compound, symmetry, method, V/N [A^3/atom]
monoclinic AgBa3TeO6Cl, #11, DFT (r2SCAN), 18.6
CaUO4, R-3m, hybrid DFT (HSE06), 12.6